Relaxed structures from a DFT study of Si on Al's site at the Al core of the 90° Shockley partial in AlAs (F-43m)

They can include metastable forms and reference structures, such as a clean host or a free molecule. Learned potentials proposed many of the starting structures, and made any amorphous part.

The defect in the dipole's cell (Al287As288Si, net moment 1 μB), relaxed in r2SCAN:
576
Lattice="19.6482 -19.728 0.0167 22.0094 19.728 -0.0284 0 0 16.0645" pbc="T T T"
Al 22.732 -16.02 0.01
Al 18.006 -12.731 0.008
As 10.99 -10.267 0.018
As 17.978 -10.265 0.008
As 24.898 -10.248 0.004
Al 20.304 -9.449 0.008
As 20.345 -6.985 0.011
As 27.232 -6.999 0.01
Al 15.716 -6.153 0.004
Al 22.667 -6.158 0.011
Al 29.543 -6.212 0.029
Al 8.609 -6.131 0.013
As 8.51 -3.672 0.014
As 15.852 -3.688 0.006
As 22.802 -3.695 0.012
As 29.606 -3.748 0.027
Al 3.813 -2.864 0.006
Al 18.221 -2.875 0.011
Al 25.131 -2.864 0.011
As 18.59 -0.43 0.007
Al 1.102 0.42 0.008
Al 7.956 0.413 0.041
Al 20.917 0.425 0.002
As 35.475 2.828 -0.003
As 21.203 2.877 0.007
As 14.397 2.968 0.013
Al 16.711 3.739 0.014
Al 23.538 3.714 0.009
As 30.653 6.118 0.027
As 16.74 6.179 0.013
As 23.639 6.173 0.006
Al 19.046 6.993 0.007
Al 25.972 6.986 0.012
Al 32.99 6.969 -0.002
As 12.154 9.423 -0.003
As 19.062 9.445 0.007
As 26.002 9.452 0.002
Al 14.461 10.206 0.021
Al 21.365 10.28 -0.002
Al 28.329 10.276 0.009
As 21.323 12.74 -0.011
As 28.299 12.744 -0.009
Al 16.723 13.48 -0.013
Al 23.63 13.567 -0.014
As 3.441 -0.416 0.068
Al 30.641 3.634 0.082
As 14.438 12.644 0.052
Al 31.93 -3.03 0.195
Si 13.976 0.641 0.272
As 32.495 -0.621 0.649
Al 11.651 0.605 1.342
As 34.774 -0.624 1.73
As 12.246 -3.587 1.85
Al 12.188 -6.077 1.949
As 10.99 2.923 1.901
As 16.976 -16.843 2.007
Al 19.288 -16.012 2.014
As 19.174 -13.553 2.015
As 26.064 -13.522 1.992
Al 14.479 -12.762 2.016
Al 21.485 -12.732 2.014
As 14.478 -10.277 2.012
As 21.454 -10.272 2.014
As 28.336 -10.275 2.003
Al 30.648 -9.515 2.018
Al 9.828 -9.406 2.031
Al 16.813 -9.446 2.018
Al 23.762 -9.441 2.016
As 30.638 -7.083 2.029
As 16.858 -6.972 2.024
As 23.797 -6.985 2.017
As 9.838 -6.91 2.019
Al 19.2 -6.161 2.02
Al 26.108 -6.17 2.018
As 5.031 -3.67 2.023
As 19.338 -3.697 2.028
As 26.217 -3.711 2.02
Al 35.156 -3.054 1.995
Al 21.684 -2.86 2.019
Al 28.534 -2.911 2.042
Al 14.672 -2.817 1.971
As 28.875 -0.455 1.99
As 15.239 -0.369 2.022
As 22.032 -0.41 2.005
Al 4.645 0.426 2.048
Al 17.558 0.436 2.023
Al 24.399 0.422 1.972
Al 39.322 0.432 1.961
As 4.229 2.872 1.997
As 17.781 2.883 2.027
As 24.703 2.875 2.006
Al 34.193 3.585 2.008
Al 20.091 3.714 2.02
Al 27.077 3.669 2.022
Al 6.489 3.76 1.964
Al 13.239 3.806 2.012
As 27.146 6.144 2.013
As 34.153 6.085 1.996
As 13.302 6.231 2.005
As 20.181 6.169 2.015
Al 8.711 7.015 1.961
Al 15.611 6.99 2.024
Al 22.495 7.002 2.014
Al 29.491 6.955 2.046
As 15.614 9.429 2.032
As 29.516 9.444 2.017
As 22.524 9.464 2.008
Al 17.91 10.254 2.015
Al 24.842 10.291 2.007
As 17.868 12.705 2.009
As 24.811 12.756 1.997
Al 20.157 13.549 1.997
Al 27.132 13.593 2.001
As 20.039 16.007 1.978
Al 22.325 16.851 1.977
As 21.993 19.306 1.979
Al 32.941 -6.334 2.099
Al 7.354 -2.793 2.056
As 31.773 2.794 2.122
As 32.917 -3.915 2.205
As 7.032 -0.343 2.168
Al 31.16 0.402 2.402
As 11.821 -0.394 3.643
Al 11.196 -2.773 3.921
As 38.12 -0.423 3.909
Al 35.73 0.404 3.875
As 20.444 -16.848 4.019
Al 22.744 -16.019 4.024
As 15.676 -13.568 4.019
As 22.631 -13.562 4.022
Al 18.002 -12.738 4.021
Al 24.929 -12.734 4.017
As 10.992 -10.277 4.031
As 17.98 -10.273 4.022
As 24.89 -10.282 4.021
Al 20.304 -9.452 4.022
Al 27.193 -9.479 4.015
Al 13.316 -9.404 4.012
As 20.347 -6.99 4.024
As 27.194 -7.039 4.027
As 13.337 -6.909 3.991
Al 29.503 -6.287 4.036
Al 22.666 -6.157 4.024
Al 15.691 -6.108 4.019
Al 8.684 -6.012 4.031
As 29.519 -3.867 4.045
As 36.284 -3.773 4.035
As 22.798 -3.699 4.024
As 15.79 -3.624 4.026
As 8.714 -3.491 4.034
Al 3.793 -2.871 4.021
Al 18.187 -2.854 4.027
Al 25.124 -2.867 4.031
As 3.448 -0.418 4.011
As 25.439 -0.418 4.006
Al 1.125 0.425 3.993
Al 20.906 0.422 4.029
Al 27.786 0.374 4.034
As 28.221 2.83 4.049
As 14.338 2.881 3.989
As 21.214 2.875 4.023
As 35.446 2.851 3.997
As 7.571 3.012 3.993
Al 16.638 3.701 4.028
Al 23.55 3.707 4.017
Al 37.786 3.695 3.981
Al 9.872 3.773 3.952
As 9.863 6.218 3.954
As 16.729 6.153 4.029
As 23.652 6.174 4.016
Al 12.156 7.014 4.015
Al 19.034 6.978 4.024
Al 25.985 6.998 4.017
Al 32.99 6.955 4.013
As 12.152 9.448 4.019
As 19.057 9.432 4.019
As 26.025 9.473 4.011
Al 14.466 10.208 4.048
Al 21.359 10.272 4.016
Al 28.356 10.316 4.017
As 21.317 12.731 4.005
As 28.361 12.807 4.003
Al 16.719 13.5 4.025
Al 23.622 13.56 4.002
As 23.499 16.018 3.988
Al 18.879 16.852 3.976
As 18.548 -0.409 4.077
Al 14.085 0.423 4.062
Al 30.626 3.607 4.137
As 30.652 6.099 4.074
As 14.448 12.639 4.083
Al 31.773 -3.03 4.193
Al 8.043 0.611 4.262
As 31.454 -0.647 4.564
Al 10.371 0.607 5.355
As 34.874 -0.477 5.948
Al 39.3 0.419 5.931
As 10.99 2.93 5.936
As 16.956 -16.852 6.019
Al 19.276 -16.023 6.026
As 19.165 -13.561 6.032
As 26.066 -13.522 6.036
Al 14.508 -12.727 6.027
Al 21.479 -12.74 6.031
As 14.489 -10.253 6.016
As 21.445 -10.279 6.033
As 28.343 -10.278 6.018
Al 30.65 -9.495 6.045
Al 9.828 -9.409 6.038
Al 16.821 -9.431 6.024
Al 23.753 -9.449 6.027
As 16.859 -6.962 6.018
As 23.78 -6.996 6.035
As 9.84 -6.913 6.035
Al 19.2 -6.158 6.028
Al 26.092 -6.189 6.035
Al 12.185 -6.064 6.018
As 5.01 -3.701 6.018
As 19.332 -3.7 6.027
As 26.183 -3.742 6.044
As 12.245 -3.571 6.018
Al 21.675 -2.865 6.028
Al 28.482 -2.914 6.032
Al 35.131 -2.941 6.031
Al 7.321 -2.809 6.026
As 28.934 -0.529 5.967
As 22.013 -0.417 6.031
Al 24.343 0.43 6.017
As 4.221 2.878 6.02
As 17.753 2.866 6.034
As 24.682 2.882 6.031
Al 13.269 3.738 6.005
Al 20.071 3.697 6.027
Al 27.043 3.697 6.032
Al 34.26 3.679 6.042
Al 6.492 3.759 6.027
As 13.294 6.184 6.01
As 20.178 6.158 6.028
As 27.133 6.166 6.032
As 34.194 6.151 6.02
Al 8.72 7.005 5.977
Al 15.598 6.977 6.039
Al 22.493 6.99 6.023
As 22.522 9.452 6.021
As 29.512 9.458 6.031
Al 17.911 10.242 6.028
Al 24.839 10.277 6.018
As 17.877 12.69 6.022
As 24.802 12.74 6.008
Al 20.159 13.556 6.011
Al 27.121 13.57 6.006
As 20.04 16.018 5.989
Al 22.327 16.859 5.993
As 22.009 19.318 5.968
As 30.643 -7.06 6.053
Al 32.944 -6.289 6.103
Al 14.655 -2.793 6.068
As 6.754 -0.409 6.095
Al 4.479 0.417 6.057
Al 17.375 0.423 6.084
Al 29.477 6.974 6.058
As 15.612 9.42 6.053
As 32.913 -3.856 6.169
As 14.991 -0.347 6.193
As 31.936 2.803 6.155
Al 32.613 0.412 6.385
As 10.229 -0.407 7.655
Al 10.832 -2.788 7.931
Al 27.812 0.396 7.928
Al 35.989 0.402 7.904
Al 9.881 3.767 7.948
As 20.435 -16.851 8.036
Al 22.733 -16.02 8.04
As 15.68 -13.554 8.039
As 22.634 -13.559 8.038
Al 18.004 -12.726 8.04
Al 24.924 -12.698 8.031
As 10.986 -10.273 8.05
As 17.973 -10.259 8.04
As 24.899 -10.25 8.035
Al 27.211 -9.454 8.027
Al 13.319 -9.432 8.028
Al 20.299 -9.446 8.04
As 13.362 -6.954 8.005
As 20.333 -6.984 8.044
As 27.23 -7.003 8.039
Al 22.655 -6.158 8.041
Al 8.609 -6.128 8.045
Al 15.71 -6.144 8.035
As 36.285 -3.798 8.017
As 8.517 -3.671 8.045
As 15.841 -3.684 8.037
As 22.775 -3.698 8.046
Al 3.816 -2.862 8.036
Al 18.205 -2.87 8.042
Al 25.098 -2.861 8.035
As 18.568 -0.427 8.039
As 25.441 -0.413 8.024
As 38.289 -0.434 7.983
Al 1.106 0.42 8.039
Al 20.89 0.424 8.027
As 28.212 2.844 8.031
As 35.476 2.834 8.035
As 7.629 2.879 8.007
As 21.199 2.874 8.039
As 14.412 3.014 8.029
Al 23.533 3.71 8.037
Al 37.797 3.71 8.013
Al 16.695 3.763 8.042
As 9.857 6.209 7.982
As 16.76 6.2 8.044
As 23.639 6.171 8.037
Al 12.16 6.989 8.018
Al 19.058 7.006 8.038
Al 25.97 6.988 8.04
Al 32.981 6.96 8.028
As 12.156 9.425 8.024
As 19.071 9.455 8.038
As 26.001 9.453 8.032
Al 21.372 10.285 8.028
Al 28.329 10.276 8.039
As 21.326 12.744 8.019
As 28.3 12.743 8.022
Al 16.722 13.485 8.025
Al 23.633 13.569 8.016
As 23.516 16.028 8.002
Al 18.888 16.829 8.006
Al 29.539 -6.211 8.057
As 29.596 -3.754 8.053
As 3.444 -0.415 8.097
Al 7.937 0.405 8.059
Al 30.614 3.601 8.113
As 30.646 6.096 8.061
Al 14.458 10.22 8.06
As 14.432 12.663 8.098
Al 31.908 -3.02 8.232
Al 13.977 0.62 8.3
As 32.452 -0.61 8.713
Al 11.645 0.605 9.378
As 34.756 -0.615 9.764
As 12.252 -3.579 9.887
As 10.968 2.929 9.949
As 16.982 -16.841 10.039
Al 19.293 -16.01 10.046
As 19.175 -13.551 10.045
As 26.067 -13.525 10.023
Al 14.474 -12.764 10.047
Al 21.487 -12.733 10.045
As 14.473 -10.278 10.043
As 21.452 -10.274 10.044
As 28.339 -10.278 10.032
Al 30.655 -9.527 10.049
Al 23.759 -9.445 10.045
As 23.788 -6.989 10.046
Al 26.1 -6.181 10.043
Al 12.187 -6.066 9.982
As 26.191 -3.722 10.04
Al 35.145 -3.042 10.033
Al 28.501 -2.928 10.049
Al 14.689 -2.814 10.029
As 28.799 -0.467 9.98
Al 24.305 0.434 10.018
Al 39.343 0.435 10.001
As 4.227 2.871 10.027
As 17.773 2.869 10.049
As 24.682 2.88 10.046
Al 34.19 3.579 10.041
Al 27.054 3.684 10.046
Al 6.488 3.757 9.991
Al 13.23 3.799 10.005
As 34.145 6.08 10.029
As 13.298 6.23 10.043
As 20.183 6.164 10.046
As 27.136 6.154 10.05
Al 8.715 7.012 9.989
Al 15.607 6.989 10.049
Al 22.494 7 10.045
As 29.515 9.443 10.048
As 22.525 9.462 10.039
Al 17.912 10.253 10.046
Al 24.842 10.29 10.039
As 17.872 12.704 10.042
As 24.812 12.755 10.029
Al 20.161 13.547 10.029
Al 27.132 13.592 10.031
As 20.046 16.005 10.012
Al 22.331 16.85 10.01
As 22.01 19.306 10.017
Al 9.826 -9.406 10.062
Al 16.807 -9.441 10.052
As 30.644 -7.095 10.051
As 16.846 -6.966 10.062
As 9.839 -6.91 10.051
Al 32.934 -6.306 10.145
Al 19.188 -6.159 10.055
As 5.032 -3.67 10.053
As 19.314 -3.695 10.066
Al 21.657 -2.861 10.053
Al 7.355 -2.794 10.085
As 15.262 -0.419 10.132
As 21.963 -0.409 10.058
Al 4.648 0.425 10.08
Al 17.538 0.412 10.079
Al 20.077 3.707 10.051
Al 29.486 6.952 10.073
As 15.616 9.429 10.062
As 7.031 -0.344 10.2
As 31.757 2.771 10.168
As 32.889 -3.872 10.27
Al 31.048 0.396 10.454
As 11.783 -0.397 11.696
As 38.127 -0.423 11.939
Al 35.745 0.413 11.885
As 15.677 -13.565 12.049
Al 24.928 -12.74 12.047
Al 27.189 -9.493 12.044
Al 13.314 -9.406 12.044
As 13.334 -6.912 12.023
As 29.485 -3.922 12.042
Al 25.106 -2.877 12.047
Al 11.189 -2.771 11.954
As 25.387 -0.421 12.033
Al 1.138 0.426 12.031
Al 27.697 0.407 11.953
As 14.327 2.87 12.004
As 35.454 2.857 12.026
As 7.561 3.012 12.027
Al 16.628 3.692 12.041
Al 37.794 3.7 12.01
Al 9.858 3.787 11.971
As 9.858 6.229 11.994
Al 32.988 6.956 12.044
As 19.058 9.428 12.05
As 26.022 9.477 12.046
Al 21.359 10.269 12.047
Al 28.355 10.317 12.048
As 21.319 12.728 12.037
As 28.359 12.806 12.035
Al 23.624 13.559 12.034
As 23.503 16.017 12.02
Al 18.883 16.85 12.006
As 20.447 -16.849 12.052
Al 22.747 -16.022 12.057
As 22.631 -13.566 12.053
Al 18.004 -12.737 12.051
As 10.99 -10.278 12.063
As 17.979 -10.273 12.052
As 24.885 -10.289 12.051
Al 20.302 -9.454 12.053
As 27.185 -7.055 12.052
As 20.342 -6.992 12.054
Al 29.501 -6.339 12.057
Al 22.661 -6.162 12.053
Al 15.688 -6.111 12.072
Al 8.681 -6.014 12.061
As 36.287 -3.775 12.061
As 22.785 -3.703 12.053
As 15.782 -3.63 12.095
As 8.71 -3.496 12.066
Al 3.796 -2.872 12.052
Al 18.175 -2.853 12.074
As 3.462 -0.418 12.051
As 18.538 -0.408 12.143
Al 14.053 0.413 12.088
Al 20.887 0.427 12.096
As 28.208 2.837 12.074
As 21.206 2.877 12.06
Al 23.538 3.716 12.053
As 16.726 6.145 12.054
As 30.647 6.105 12.105
As 23.648 6.18 12.053
Al 12.158 7.004 12.051
Al 19.031 6.973 12.051
Al 25.98 7.004 12.053
As 12.154 9.44 12.058
Al 14.466 10.203 12.076
As 14.451 12.636 12.11
Al 16.723 13.497 12.055
Al 30.62 3.618 12.167
Al 31.7 -3.05 12.273
Al 8.035 0.613 12.294
As 31.181 -0.63 12.79
Al 10.357 0.603 13.39
As 28.888 -0.617 13.831
As 34.83 -0.483 13.926
As 16.959 -16.851 14.049
As 14.492 -10.252 14.048
Al 28.475 -3.038 14.045
Al 35.129 -2.948 14.048
Al 39.304 0.421 13.96
As 10.968 2.931 13.961
Al 13.248 3.708 14.008
Al 8.714 7.009 14.012
As 24.802 12.74 14.042
Al 20.16 13.552 14.041
Al 27.121 13.569 14.038
As 20.043 16.015 14.018
Al 22.33 16.858 14.024
As 22.011 19.317 14
Al 19.279 -16.023 14.058
As 19.165 -13.562 14.062
As 26.063 -13.523 14.071
Al 14.512 -12.725 14.059
Al 21.479 -12.742 14.062
As 21.444 -10.282 14.063
As 28.339 -10.276 14.054
Al 23.752 -9.455 14.057
Al 30.649 -9.503 14.079
Al 9.828 -9.41 14.07
Al 16.825 -9.438 14.059
As 30.642 -7.067 14.088
As 16.868 -6.972 14.057
As 23.777 -7.002 14.063
As 9.836 -6.915 14.067
Al 32.945 -6.306 14.128
Al 19.206 -6.162 14.063
Al 26.089 -6.21 14.064
Al 12.183 -6.077 14.051
As 26.161 -3.759 14.065
As 5.007 -3.702 14.052
As 19.342 -3.703 14.062
As 12.23 -3.586 14.053
Al 21.685 -2.866 14.067
Al 7.317 -2.814 14.056
Al 14.626 -2.806 14.133
As 6.769 -0.41 14.145
As 22.034 -0.418 14.076
Al 4.49 0.416 14.1
Al 17.378 0.439 14.144
Al 24.358 0.439 14.061
As 4.221 2.876 14.057
As 17.748 2.873 14.059
As 24.681 2.888 14.065
Al 20.073 3.702 14.062
Al 27.038 3.701 14.062
Al 34.275 3.691 14.07
Al 6.49 3.759 14.061
As 13.297 6.158 14.054
As 20.172 6.16 14.062
As 27.133 6.167 14.065
As 34.197 6.159 14.05
Al 15.597 6.964 14.061
Al 22.489 6.993 14.06
Al 29.476 6.982 14.089
As 15.612 9.406 14.08
As 22.519 9.453 14.055
As 29.509 9.463 14.063
Al 17.91 10.234 14.057
Al 24.838 10.278 14.053
As 17.879 12.684 14.051
As 32.913 -3.869 14.195
As 31.945 2.829 14.182
As 14.943 -0.318 14.292
Al 32.608 0.443 14.455
As 10.264 -0.408 15.697
Al 35.96 0.39 15.907
As 13.367 -6.958 16.038
As 36.286 -3.8 16.035
Al 10.826 -2.804 15.964
As 25.564 -0.417 16.008
As 38.269 -0.435 15.997
Al 27.956 0.411 15.992
As 7.633 2.883 16.045
As 28.247 2.857 16.045
Al 37.797 3.706 16.042
Al 9.881 3.776 15.972
As 9.853 6.213 16.018
Al 12.156 6.988 16.048
As 23.513 16.026 16.036
Al 18.888 16.829 16.029
As 20.434 -16.851 16.07
As 15.68 -13.557 16.07
As 22.632 -13.558 16.072
Al 24.921 -12.696 16.065
Al 27.209 -9.451 16.063
Al 13.325 -9.434 16.062
